{"compound": "silicon", "system": "Sb–Si defect pair (Sb(Si)–Siᵢ), charge 0, spin 1/2, about Cs symmetry, nucleus: Si with 4 Si at 2.30 to 2.36 Å, 3.69 Å from the atom with the most spin, mean of 2 alike", "method": "HSE06", "remark": "the isotropic part lacks core polarization", "isotropic hyperfine constant a(²⁹Si) [MHz]": -34.6, "anisotropic ²⁹Si hyperfine constant b (A∥ = a + 2b) [MHz]": -2.03}
{"compound": "alpha-quartz silicon dioxide", "space_group": "#154", "system": "As–vacancy defect pair (As(Si)–V(Si)), charge 0, spin 1/2, about C1 symmetry, nucleus: Si with 4 O at 1.60 to 1.62 Å, 3.6 Å from the atom with the most spin", "method": "HSE06", "remark": "the isotropic part lacks core polarization", "isotropic hyperfine constant a(²⁹Si) [MHz]": -0.17, "anisotropic ²⁹Si hyperfine constant b (A∥ = a + 2b) [MHz]": -0.29}
{"compound": "beta-silicon nitride", "space_group": "#176", "system": "interstitial Ta (Taᵢ), charge -2, spin 1/2, about C1 symmetry, nucleus: Si with 4 N at 1.78 to 1.83 Å, 2.58 Å from the atom with the most spin", "method": "r2SCAN on HSE06 geometries", "remark": "a lower, rearranged state exists; the isotropic part lacks core polarization", "isotropic hyperfine constant a(²⁹Si) [MHz]": 3.41, "anisotropic ²⁹Si hyperfine constant b (A∥ = a + 2b) [MHz]": -1.44}
{"compound": "zinc-blende SiGe", "space_group": "F-43m", "system": "B on Ge's site next to interstitial H, an ordered alloy, charge -1, spin 1/2, about C3v symmetry, nucleus: Si with 4 Ge at 2.40 to 2.41 Å, 6.79 Å from the atom with the most spin, mean of 3 alike", "method": "HSE06", "remark": "this charge is never the stable one; probably depends on the cell's size; rough, as it's sensitive to the k-mesh; the isotropic part lacks core polarization", "isotropic hyperfine constant a(²⁹Si) [MHz]": -8.85, "anisotropic ²⁹Si hyperfine constant b (A∥ = a + 2b) [MHz]": -0.03}
{"compound": "4H-SiC", "space_group": "P63mc", "system": "F on C's site, 4H polytype, charge +2, spin 1/2, on the quasi-cubic site of C, about Cs symmetry, nucleus: Si with 4 C at 1.87 to 1.91 Å, 2.88 Å from the atom with the most spin, mean of 2 alike", "method": "r2SCAN on HSE06 geometries", "remark": "this charge is never the stable one; rough, as it's sensitive to the k-mesh; the isotropic part lacks core polarization", "isotropic hyperfine constant a(²⁹Si) [MHz]": -30.7, "anisotropic ²⁹Si hyperfine constant b (A∥ = a + 2b) [MHz]": -1.37}
{"compound": "orthorhombic disilicon dinitride oxide", "space_group": "#36", "system": "F–vacancy defect pair (F(O)–V(Si)), charge -1, spin 1, about C1 symmetry, nucleus: Si with 1 O at 1.63 Å and 3 N at 1.69 to 1.74 Å, 1.69 Å from the atom with the most spin", "method": "HSE06", "remark": "the isotropic part lacks core polarization", "isotropic hyperfine constant a(²⁹Si) [MHz]": 15.0, "anisotropic ²⁹Si hyperfine constant b (A∥ = a + 2b) [MHz]": -1.20}